First-principles data

monoclinic Y2HfGeO7 (Cm, no. 8), uniaxial strain ε = +1.6% along [010] by PBEsol -> longest distance from Ge to its first shell of neighbours 1.801 Å, mean transverse strain -0.507 %
monoclinic Sn3GeO8 (C2/m, no. 12), biaxial ε_∥ = +3%, (001) plane by PBEsol -> longest distance from Ge to its first shell of neighbours 1.957 Å, strain normal to the (001) plane -3.656 %
orthorhombic Si5C3Ge2 (Imm2, no. 44), biaxial ε_∥ = +1%, (001) plane by r²SCAN -> longest distance from Ge to its first shell of neighbours 2.332 Å, strain normal to the (001) plane -0.799 %
monoclinic PtNi3GeSi3 (Pm, no. 6), uniaxial strain ε = -3% along [001] by PBE -> longest distance from Ge to its first shell of neighbours 2.509 Å, mean transverse strain 1.012 %
monoclinic Ge2STe (Cm, no. 8), biaxial ε_∥ = -1%, (100) plane by PBEsol -> longest distance from Ge to its first shell of neighbours 3.107 Å, strain normal to the (100) plane 1.034 %
monoclinic GeSi2C2Sn (Cm, no. 8), uniaxial strain ε = +0.5% along [010] by r²SCAN -> longest distance from Ge to its first shell of neighbours 2.546 Å, mean transverse strain -0.092 %
monoclinic Si2CGe (Cm, no. 8), biaxial ε_∥ = +1%, (010) plane by PBEsol -> longest distance from Ge to its first shell of neighbours 2.414 Å, strain normal to the (010) plane -1.045 %
orthorhombic W5Ge3Si7 (Fmm2, no. 42), biaxial ε_∥ = +0.75%, (001) plane by PBE -> longest distance from Ge to its first shell of neighbours 2.732 Å, strain normal to the (001) plane -0.285 %
monoclinic SnGeSi6 (Cm, no. 8), biaxial ε_∥ = -0.8%, (010) plane by PBE -> longest distance from Ge to its first shell of neighbours 2.432 Å, strain normal to the (010) plane 0.405 %
monoclinic GeSi2N4 (Pm, no. 6), uniaxial strain ε = +1.5% along [010] by PBE -> longest distance from Ge to its first shell of neighbours 1.866 Å, mean transverse strain -0.278 %
orthorhombic SnSi3Ge4 (Amm2, no. 38) by PBE -> longest distance from Ge to its first shell of neighbours 2.613 Å
orthorhombic W3Hf5Si6Ge2 (Pmm2, no. 25) by PBEsol -> longest distance from Ge to its first shell of neighbours 3.210 Å